Calculated properties

We ran DFT-PBEsol on Ag-doped Σ13 (31-40)[0001] symmetric tilt grain boundary in hcp Ru (one solute atom per 0.83 nm²) (remark: only its sign in r2SCAN was checked against measurements) and found that its Rice-Wang change in work of separation per solute atom, solute left in its as-cleaved position (negative if embrittling) is -0.89 eV. When Ag substituting for Al at the Σ5 (310)[001] symmetric tilt grain boundary in RhAl with the CsCl structure (one solute atom per 0.84 nm²) is calculated with DFT (r2SCAN) (remark: not checked against measurements), the Rice-Wang change in work of separation per solute atom, solute left in its as-cleaved position (negative if embrittling) is 0.10 eV, the change in the Griffith work of interfacial separation due to the solute (solute left at the site where cleavage finds it) is 0.02 J m-2 and the as-cleaved fracture-surface segregation energy relative to substitutional solute in bulk RhAl (negative = attractive) is -0.52 eV. When Zn solute at the Σ9(114)[1-10] STGB in fcc Ir (one solute atom per 1.25 nm²) is calculated with DFT-PBEsol (remark: only its sign in r2SCAN was checked against measurements; the parted cell's thin grains changed as it relaxed), the Rice-Wang embrittlement energy per solute atom, signed negative for embrittlers and positive for cohesion enhancers, solute at its lowest-energy site on either fracture surface is -0.90 eV. When interstitial C at the metastable form of the Σ5 (310)[001] symmetric tilt grain boundary in θ-CuAl2 (one solute atom per 0.91 nm²) is calculated with RPBE (remark: not checked against measurements; a lower structure may exist; on the faces it's nearly two separate defects; the fracture surfaces are metastable), the Rice-Wang embrittlement energy per solute atom, signed negative for embrittlers and positive for cohesion enhancers, solute at its lowest-energy site on either fracture surface is -0.18 eV. When Mg at the Cu(111)/N-terminated wurtzite AlN(000-1) coincidence interface (one solute atom per 0.72 nm², matched at 13:9 surface cells, rotated by 13.9°, AlN strained by -2.2% and -2.2%) is calculated with DFT (r2SCAN) (remark: this method missed its lab check; an idealized interface, with no sites tried inside the AlN; the cell's two interfaces act on each other across the thin layer; the fracture surfaces are metastable; the conductor would break within itself first), the Rice-Wang change in cleavage work per impurity atom (negative when embrittling), impurity left on the Cu side of the cleaved interface is 0.84 eV and the change in work of separation per unit area (solute on the Cu fracture surface) is 0.19 J m-2. When Sb at the Σ11 (332)[1-10] symmetric tilt grain boundary in bcc Mo (one solute atom per 0.93 nm²) is calculated with DFT (r2SCAN) (remark: only its sign was checked against measurements), the Rice-Wang embrittlement energy per solute atom, signed negative for embrittlers and positive for cohesion enhancers, solute at its lowest-energy site on either fracture surface is -2.53 eV and the change in the Griffith work of interfacial separation due to the solute (most stable site on either fracture surface) is -0.44 J m-2. When Mo occupying Si sites at the coincidence-lattice interface of tetragonal WSi₂(110) against Ti-terminated TiN(111) (one solute atom per 0.71 nm², matched at 4:9 surface cells, rotated by 0.2°, TiN strained by 1.2% and 0.4%) is calculated with DFT (r2SCAN) (remark: this method missed its lab check; an idealized interface, with no sites tried inside the TiN; the conductor would break within itself first), the effect of solute on work of separation, per solute atom, Rice-Wang (positive = cohesion-enhancing, negative = embrittling), WSi₂-side fracture surface carrying the solute is -1.05 eV and the change in work of separation per unit area, solute on the WSi₂ fracture surface is -0.24 J m-2. We ran DFT-PBEsol on Ru-for-Cu substitution at the coincidence-site-lattice interface of θ-CuAl₂(001) (Al-terminated) and TaN(0001) (WC-type, Ta-terminated) (one solute atom per 1.08 nm², matched at 3:15 surface cells, rotated by 15°, TaN strained by 0.1% and -3.7%) (remark: the same calculation in r2SCAN missed its lab check; an idealized interface, with no sites tried inside the TaN; the conductor would break within itself first; the fracture surfaces are metastable) and found that its effect of solute on work of separation, per solute atom, Rice-Wang (positive = cohesion-enhancing, negative = embrittling), CuAl₂-side fracture surface carrying the solute is -0.19 eV.